amorphous InGaZnO₄, O atom (bonded to 3 In and 1 Ga; 3.58 Å from the defect) at an O vacancy (charge 0; the missing O was bonded to 1 In and 3 Zn; nearest metals Zn at 1.6 Å, In at 1.7 Å, Zn at 1.8 Å, Zn at 2.8 Å and Zn at 3.3 Å) | LAK on r²SCAN geometries (remark: such values missed their lab check; a learned potential made the glass; includes a lasting rearrangement of the glass) | ¹⁷O NMR quadrupolar coupling parameter C_Q: -0.96 MHz